{"compound": "plutonium oxychloride", "space_group": "No. 129", "system": "(100)-oriented surface, 9.8 Å thick film", "method": "DFT-PBEsol", "magnetic moment [μB/atom]": 1.7}